Computed values

We ran CCSD(T)//ωB97X-D3(BJ) on dissociative ionization of gaseous OsS3 into OsS2 + S⁺ + 2 e⁻ by electron impact (remark: not checked against measurements; a large triples correction) and found that its thermodynamic threshold (T = 0 K) is 15.16 eV. When the gas-phase dissociative ionization e⁻ + CuCl(NMe3) → CuCl + NMe3⁺ + 2 e⁻ is calculated with B2GP-PLYP-D3(BJ)//ωB97X-D3(BJ) (remark: not checked against measurements), the thermodynamic threshold (T = 0 K) is 9.73 eV. When the gas-phase dissociative electron attachment e⁻ + SiEtF2 → SiF2⁻ + C2H5 is calculated with ωB97M-V//ωB97X-D3(BJ) (remark: not checked against measurements), the thermodynamic threshold (T = 0 K) is 1.25 eV. When the gas-phase dissociative ionization e⁻ + CFClBr → CFCl + Br⁺ + 2 e⁻ is calculated with PBE0-D3(BJ)//ωB97X-D3(BJ) (remark: not checked against measurements), the thermodynamic threshold (T = 0 K) is 13.89 eV. We ran B2GP-PLYP-D3(BJ)//ωB97X-D3(BJ) on the gas-phase ion-pair formation e⁻ + SiHMe3 → SiHMe2⁺ + CH3⁻ + e⁻ (remark: not checked against measurements) and found that its thermodynamic threshold (T = 0 K) is 10.50 eV. When the gas-phase dissociative electron attachment e⁻ + WH2F3 → WHF3⁻ + H is calculated with CCSD(T)//ωB97X-D3(BJ) (remark: not checked against measurements; a ground state's spin is unsure), the thermodynamic threshold (T = 0 K) is 0.59 eV. When electron-attachment-induced dissociation of gaseous YH into H⁻ and a neutral yttrium atom is calculated with B2GP-PLYP-D3(BJ)//ωB97X-D3(BJ) (remark: not checked against measurements; an atom's spin-orbit lowering may be too small), the thermodynamic threshold (T = 0 K) is 2.23 eV. When the gas-phase dissociative ionization e⁻ + GeMeI2 → GeI2⁺ + CH3 + 2 e⁻ is calculated with PBE0-D3(BJ)//ωB97X-D3(BJ) (remark: not checked against measurements), the thermodynamic threshold (T = 0 K) is 10.32 eV.